Within r2SCAN+rVV10, orthorhombic Na$_{3}$PoS$_{2}$ in Ibam is found to have an average Bader charge of Na of 0.85 e, an average Bader charge of Po of 0.16 e and an average Bader charge of S of -1.35 e.
Within DFT (r2SCAN), hexagonal CaNi$_{4}$Zn in P$\bar{6}$m2 is found to have an average Bader charge of Ca of 1.37 e, an average Bader charge of Ni of -0.34 e and an average Bader charge of Zn of 0.01 e.
Within r2SCAN+U+rVV10, triclinic NaFe$_{2}$(SO$_{3}$)$_{2}$(OH)·H$_{2}$O in P$\bar{1}$ is found to have an average Bader charge of Na of 0.90 e, an average Bader charge of Fe of 1.53 e, an average Bader charge of H of 0.62 e, an average Bader charge of S of 2.60 e and an average Bader charge of O of -1.38 e.
Within DFT (r2SCAN), monoclinic CaAu$_{3}$Sn$_{2}$ in C2/m is found to have an average Bader charge of Ca of 1.45 e, an average Bader charge of Au of -0.73 e and an average Bader charge of Sn of 0.37 e.
Within r2SCAN+rVV10, rhombohedral Ag$_{2}$PtF$_{6}$ in R$\bar{3}$ is found to have an average Bader charge of Ag of 0.83 e, an average Bader charge of Pt of 1.97 e and an average Bader charge of F of -0.60 e.
tetragonal HgCdI$_{4}$ (cadmium tetraiodomercurate) in P$\bar{4}$m2 was studied in r2SCAN+rVV10, where its average Bader charge of Hg equals 0.45 e, its average Bader charge of Cd equals 0.82 e and its average Bader charge of I equals -0.32 e.
C10H4F4O2 in P-1 was studied in r2SCAN+rVV10, where its average Bader charge of C equals 0.32 e, its average Bader charge of H equals 0.43 e, its average Bader charge of O equals -1.14 e and its average Bader charge of F equals -0.67 e.
monoclinic KLiAgCl$_{3}$ in P2$_{1}$/m was studied in r2SCAN+rVV10, where its average Bader charge of K equals 0.86 e, its average Bader charge of Li equals 0.90 e, its average Bader charge of Ag equals 0.56 e and its average Bader charge of Cl equals -0.78 e.
Within r2SCAN+rVV10, monoclinic C$_{9}$H$_{10}$BrNO in Cc is found to have an average Bader charge of C of 0.16 e, an average Bader charge of H of 0.11 e, an average Bader charge of O of -1.20 e, an average Bader charge of N of -1.28 e and an average Bader charge of Br of -0.08 e.
triclinic C$_{14}$H$_{13}$BClF$_{2}$N$_{3}$O in P$\bar{1}$ was studied in r2SCAN+rVV10, where its average Bader charge of C equals 0.29 e, its average Bader charge of H equals 0.07 e, its average Bader charge of B equals 2.45 e, its average Bader charge of O equals -1.36 e, its average Bader charge of N equals -1.36 e and its average Bader charge of Cl equals -0.21 e.
rhombohedral Ta$_{3}$V$_{3}$Rh$_{2}$ in R32 was studied in DFT (r2SCAN), where its average Bader charge of Ta equals 0.55 e, its average Bader charge of V equals 0.73 e and its average Bader charge of Rh equals -1.92 e.
Within DFT (r2SCAN), LaVO4 in P21/c is found to have an average Bader charge of La of 2.28 e, an average Bader charge of V of 2.25 e and an average Bader charge of O of -1.13 e.
Sr2Au3Ga2 in Cmcm was studied in DFT (r2SCAN), where its average Bader charge of Sr equals 1.42 e, its average Bader charge of Au equals -1.08 e and its average Bader charge of Ga equals 0.20 e.
Within DFT (r2SCAN), rhombohedral CaMg$_{2}$Au$_{4}$In in R$\bar{3}$m is found to have an average Bader charge of Ca of 1.43 e, an average Bader charge of Mg of 1.59 e, an average Bader charge of Au of -1.31 e and an average Bader charge of In of 0.63 e.
sillenite Bi$_{12}$CoO$_{20}$ was studied in r2SCAN+U, where its average Bader charge of Bi equals 1.89 e, its average Bader charge of Co equals 1.71 e and its average Bader charge of O equals -1.22 e.
Within r2SCAN+rVV10, PtC10N2H10Cl4 in C2/m is found to have an average Bader charge of N of -1.36 e, an average Bader charge of H of 0.21 e, an average Bader charge of Pt of 0.58 e, an average Bader charge of C of 0.22 e and an average Bader charge of Cl of -0.55 e.